Simulation summary

formula	symmetry	case	functional	remark	result
Ga3P2As	P3m1, No. 156	substitutional germanium on the gallium site (GeGa) (site 4 of 6), substitution level 1/18	DFT (r2SCAN)	doubtful	total magnetic moment per cell 0.250 μB; highest spin magnetic moment among all atomic sites 0.038 μB
HfVBr6	P-31m	neutral Hf interstitial, 24-atom cell	CAM-B3LYP	-	total magnetic moment per cell 7 μB; highest spin magnetic moment among all atomic sites 2.578 μB
In3Al4N7	Imm2, No. 44	neutral nitrogen vacancy (VN) (next to 3 Al and 1 In), 28-atom host supercell	DFT (r2SCAN)	doubtful	total magnetic moment per cell 0.375 μB; highest spin magnetic moment among all atomic sites 0.014 μB
WMoS3Se	Imm2, No. 44	neutral molybdenum vacancy (VMo) (site 2 of 2), 24-atom host supercell	r²SCAN+D3(BJ)-ATM	doubtful: the moment doesn't fit the electron count, so bands are partly filled on this k-mesh	total magnetic moment per cell 2.718 μB; highest spin magnetic moment among all atomic sites 0.254 μB
HfTi3Ni4Si4	P-43m, No. 215	neutral nickel antisite on the titanium site (NiTi), 24-atom host supercell	WC	doubtful: the moment doesn't fit the electron count, so bands are partly filled on this k-mesh	total magnetic moment per cell 3.597 μB; highest spin magnetic moment among all atomic sites 1.025 μB
wurtzite-stannite Cu2HgSiS4	-	substitutional vanadium on the silicon site, substitution level 1/4	r²SCAN+D3(BJ)	-	total magnetic moment per cell 1 μB; highest spin magnetic moment among all atomic sites 1.083 μB
In3Al4As7	Cm	O substituting for As (site 1 of 7), 1 in 21	DFT (PBEsol)	doubtful: the moment doesn't fit the electron count, so bands are partly filled on this k-mesh	total magnetic moment per cell 0.636 μB; highest spin magnetic moment among all atomic sites 0.062 μB
RbNaHg2Br6	R-3	Ga substituting for Hg, 1 in 8	PBEsol+SOC	-	total magnetic moment per cell 0.997 μB; highest spin magnetic moment among all atomic sites 0.352 μB; magnitude of the largest atomic orbital magnetic moment 0.004 μB
Sr2Bi2O7	Imma	Ti substituting for Bi (site 1 of 2), 1 in 8	AM05	-	total magnetic moment per cell 1 μB; highest spin magnetic moment among all atomic sites 0.625 μB
TiO2-II	-	substitutional cobalt on the titanium site (CoTi), Co doping level: 6.25%	DFT (PBEsol)	-	total magnetic moment per cell 1 μB; highest spin magnetic moment among all atomic sites 0.662 μB
KScO2	P63/mmc, No. 194	substitutional phosphorus on the oxygen site (PO), substitution level 1/16	SCAN+rVV10	-	total magnetic moment per cell 1.008 μB; highest spin magnetic moment among all atomic sites 0.334 μB
CuSiO3	Pmma, No. 51	substitutional palladium on the copper site (PdCu), substitution level 1/6	r²SCAN+rVV10	not the ground state	total magnetic moment per cell 5 μB; highest spin magnetic moment among all atomic sites 0.728 μB
CoPd6Zn	P4/mmm, No. 123	neutral oxygen interstitial defect (O(i)), 32-atom host supercell	r²SCAN+rVV10	doubtful	total magnetic moment per cell 13.86 μB
Ba2SiS4	Ama2, No. 40	neutral barium vacancy (VBa) (6-fold site), 28-atom host supercell	DFT (r2SCAN)	-	total magnetic moment per cell 2 μB; highest spin magnetic moment among all atomic sites 0.286 μB
Ba2CaFeO6	Fm-3m	neutral Ca-on-Ba antisite, 30-atom cell	hybrid DFT (HSE06)	-	total magnetic moment per cell 12 μB; highest spin magnetic moment among all atomic sites 2.668 μB
C40 CrSi2	P6222, No. 180	substitutional cobalt on the silicon site (CoSi), substitution level 1/18	TM	-	total magnetic moment per cell 2.997 μB; highest spin magnetic moment among all atomic sites 0.966 μB